DFT results

copper calcium chloride (Cu₂CaCl₄) in P4̄2m, #111 was studied in PBEsol0, where its computed direct band gap equals 4.065 eV. terbium thallium selenide (TbTlSe₂) in R3̄m, #166 was studied in SevenNet-l3i5 (machine-learned potential), where its volume equals 29.8 Å3/atom. Within OFR2, PbZn₃Te₂Se₂ in Cmm2, #35 is found to have an electron band mass of 0.28 m_0. Within r2SCAN+SOC, calcium platinum gold phosphide (Ca₂PtAuP₂) in Amm2, #38 is found to have a density of electronic states g(E) within roughly 0.4 eV on either side of the Fermi level of 0.275 states/eV per atom. Within r2SCAN+rVV10, InGa2Te2Se in Cm (+3% biaxial strain in the (001) plane) is found to have a volume of 31.9 Å3/atom. TiMoCu intermetallic in P4/nmm, #129 (-0.75% biaxial strain parallel to (100)) was studied in LAK, where its density of electronic states g(E) within roughly 0.2 eV on either side of the Fermi level equals 0.467 states/eV per atom. Ca₂Cu₃ intermetallic in P3̄m1, #164 was studied in PET-MAD-S 1.6 (machine-learned potential), where its volume equals 23.9 Å3/atom. KSbS in P2₁/m, #11 was studied in DFT (LDA) (remark: doubtful: it includes the strain energy of another functional's geometry), where its formation energy per atom equals -0.67 eV per atom.